Calculated properties

FeIrBr6 (P-31c, #163) (evaluated at temperature T = 600 K) was studied in r2SCAN+U+rVV10, where its third-order force as a percentage of the second-order force for classical thermal displacements equals 26, its percentage share of four-phonon interactions in the scattering of heat-conducting phonons equals 14 and its percentage contribution of tunneling to thermal conductivity equals 9.
Mg2InVO6 (R3) was studied in r²SCAN (remark: signs depend on the cell's orientation), where its second harmonic generation (SHG) coefficient d31 equals -9.43 pm/V, its second harmonic generation (SHG) coefficient d22 equals -0.64 pm/V, its second harmonic generation (SHG) coefficient d33 equals -0.24 pm/V and its second harmonic generation (SHG) coefficient d11 equals -0.07 pm/V.
P-type transport in Zn2GeSiN4 (P21, #4) was studied in r2SCAN + spin-orbit coupling, where its Seebeck coefficient at 600 K and a carrier concentration of 1e+18 cm⁻³ equals 808 μV/K, its Seebeck coefficient at 600 K and a carrier concentration of 1e+19 cm⁻³ equals 610 μV/K, its Seebeck coefficient at 600 K and a carrier concentration of 1e+20 cm⁻³ equals 413 μV/K and its Seebeck coefficient at 600 K and a carrier concentration of 1e+21 cm⁻³ equals 222 μV/K.
K2PtC2 (P-3m1, #164) was studied in r2SCAN + spin-orbit coupling (remark: The undoped crystal's own electrons and holes change the coefficient by 10 μV/K or more up to 10¹⁸ per cm³ at 600 K and up to 10¹⁹ at 900 K, and the second set's often at heavier doping and lower temperature too. Those values hang on the gap, and on giving electrons and holes the same relaxation time. r2SCAN usually makes a gap too narrow. HSE06 gives these bands a gap of 1.32 eV), where its 600 K intrinsic carrier concentration equals 9.8e+16 cm⁻³ and its 900 K intrinsic carrier concentration equals 2.1e+18 cm⁻³.
Within r2SCAN and r2SCAN+rVV10, ZnC6H2O4N2·2H2O (P-1, #2) is found to have an electronic dielectric constant of 2.95, a vibrational part of the static dielectric constant of 1.87, a refractive index n of 1.72, a refractive index anisotropy (Δn) of 0.401, a sub-bandgap reflectance of 0.070 and an electronic polarizability of 18.0 Å³ per formula unit.
Within r²SCAN, LaB2O4Cl (P-1, #2) is found to have a centroid of the La-projected phonon DOS of 124 cm^-1, a centroid of the B-projected phonon DOS of 907 cm^-1, a centroid of the O-projected phonon DOS of 531 cm^-1 and a centroid of the Cl-projected phonon DOS of 154 cm^-1.
Na4Ga3Ge3O12Cl sodalite was studied in r²SCAN, where its powder SHG coefficient equals 0.99 pm/V, its maximum SHG coefficient d for parallel pump and harmonic polarizations equals 1.36 pm/V, its refractive index n equals 1.582 and its nonlinear optical Miller delta δ_M equals 0.293 pm/V.
Within r2SCAN + spin-orbit coupling, electrons in BaAu2 (P6/mmm) (remark: The undoped crystal's own electrons and holes change the coefficient by 10 μV/K or more up to 10²¹ per cm³ at 300 K, up to 10²¹ at 600 K and up to 10²¹ at 900 K, and the second set's often at heavier doping and lower temperature too. Those values hang on the overlap, and on giving electrons and holes the same relaxation time. r2SCAN can close a real gap. HSE06 gives these bands no gap) is found to have a Seebeck coefficient at 900 K and a carrier concentration of 1e+18 cm⁻³ of -17 μV/K, a Seebeck coefficient at 900 K and a carrier concentration of 1e+19 cm⁻³ of -17 μV/K, a Seebeck coefficient at 900 K and a carrier concentration of 1e+20 cm⁻³ of -17 μV/K and a Seebeck coefficient at 900 K and a carrier concentration of 1e+21 cm⁻³ of -16 μV/K.